Computed values

Calculations on the reaction Hf* + 4 F* + 4 SiCl4(g) → Hf vacancy + HfCl4(g) + 4 SiFCl3(g) at a top Hf atom (originally bonded to 5 F and 1 O) on amorphous HfO2 surface with an F coverage of 6.7 nm⁻² (in-plane supercell area: 1.19 nm2) with rev-vdW-DF2//r²SCAN+rVV10 (remark: r2SCAN+rVV10 missed its lab check on which materials etch; one patch of a glass that a learned potential made; the surface is metastable, as it has a lower form) yield an overall reaction energy per atom removed of 2.32 eV.
Calculations on the reaction Ga* + 3 F* + 2 HCl(g) → Ga vacancy + GaFCl2(g) + 2 HF(g) at a top Ga atom (originally bonded to 3 F and 2 O) on fluorinated beta-Ga2O3(010), 11.6 F/nm² (in-plane supercell area: 1.37 nm2) with HSE06-D3(BJ)//r²SCAN+rVV10 (remark: r2SCAN+rVV10 missed its lab check on which materials etch; the surface is metastable, as it has a lower form) yield an overall reaction energy per atom removed of 3.43 eV.
Calculations on the reaction Al* + 3 F* + TMEDA(g) → Al vacancy + AlF3(TMEDA)(g) (TMEDA = tetramethylethylenediamine) at a top Al atom (originally bonded to 3 O and 3 F) on fluorinated α-Al2O3(0001), with 15.3 F per nm² (1.37 nm² cell) with r²SCAN+rVV10 (remark: not checked against measurements) yield an overall reaction energy per atom removed of 2.55 eV.
Calculations on the etch reaction ZrF4(s) + 2 CO(g) → ZrF4(CO)2(g) of ZrF4 in its bulk form [C2/c] with RPBE//r²SCAN+rVV10 (remark: only r2SCAN+rVV10 has a lab check's verdict) yield an overall reaction energy per atom removed of 0.24 eV.
Calculations on the reaction Hf* + 4 F* + H2(g) → HfHF3(g) + HF(g) at the added Hf atom (originally bonded to 6 F) on HfF4(100) with one added HfF4 unit (1.52 nm² cell) with RPBE//r²SCAN+rVV10 (remark: r2SCAN+rVV10 missed its lab check on which materials etch) yield an overall reaction energy per atom removed of 1.86 eV.
With HSE06-D3(BJ)//r²SCAN+rVV10, we obtain for the etch reaction AlF3(s) + 2 CH3CN(g) → AlF3(CH3CN)2(g) of AlF3 in its bulk form [R-3c] (remark: only r2SCAN+rVV10 has a lab check's verdict) an overall reaction energy per atom removed of 1.30 eV.
Calculations on the reaction Ni* + 2 Cl* + PF3(g) → Ni vacancy + NiCl2(PF3)(g) at a top Ni atom (originally bonded to 5 Cl) on NiCl2(10-14) (in-plane supercell area: 1.44 nm2) with HSE06-D3(BJ)//r²SCAN+rVV10 (remark: not checked against measurements; another spin state is close in energy) yield an overall reaction energy per atom removed of 2.72 eV.
With rev-vdW-DF2//r²SCAN+rVV10, we obtain for the etch reaction YF3(s) + C2H6(g) → YF2(C2H5)(g) + HF(g) of YF3 in its bulk form [Pnma] (remark: only r2SCAN+rVV10 has a lab check's verdict) an overall reaction energy per atom removed of 6.76 eV.
Calculations on the reaction Al* + 3 F* + NH3(g) → Al vacancy + AlF3(NH3)(g) at a top Al atom (originally bonded to 4 F and 2 O) on AlOF in the amorphous phase (rebuilt surface geometry, in-plane cell area 1.39 nm²) with rev-vdW-DF2//r²SCAN+rVV10 (remark: not checked against measurements; one site of one small amorphous model) yield an overall reaction energy per atom removed of 2.97 eV.
With r²SCAN+rVV10, we obtain for the etch reaction 1/2 In2O3(s) + 3 HCl(g) + NH3(g) → InCl3(NH3)(g) + 1.5 H2O(g) of In2O3 in its bulk form [Ia-3] (remark: the last uptake includes an O atom's return to its site) an overall reaction energy per atom removed of -1.42 eV.
With r²SCAN+rVV10, we obtain for the reaction Zr* + 4 F* + Si(CH3)3(OCH3)(g) → ZrF3(OCH3)(g) + SiF(CH3)3(g) at the added Zr atom (originally bonded to 6 F) on β-ZrF4(100) with one added ZrF4 unit (1.54 nm² cell) (remark: this method missed its lab check on which materials etch) an overall reaction energy per atom removed of 1.87 eV.
With r²SCAN+rVV10, we obtain for the reaction Zn* + 2 F* + 2 Htfac(g) → Zn vacancy + Zn(tfac)2(g) + 2 HF(g) (tfac = trifluoroacetylacetonate) at a top Zn atom (originally bonded to 4 F and 1 O) on fluorinated ZnO(10-10) in the wurtzite structure, 11.9×10¹⁴ F/cm² (in-plane supercell area: 1.34 nm2) (remark: this method missed its lab check on which materials etch; the surface is metastable, as it has a lower form) an overall reaction energy per atom removed of 1.59 eV.